Computed values

Crystal	Space group	Case	Theory	Remark	Axial ¹⁸⁹Os hyperfine coupling b (A∥ = a + 2b) [MHz]
InGaZnO4	P2/m	Os on Ga's site, Ga and Zn ordered in rows, charge +2, spin 1/2, about Cs symmetry, nucleus: Os with 5 O at 1.82 to 2.06 Å, part of the defect and with the most spin	HSE06	transition-metal guests' couplings missed their lab check; the orbital term is left out, and may be large; the isotropic part lacks core polarization; in a test radical the isotropic part was over 25% off the all-electron value	-83.4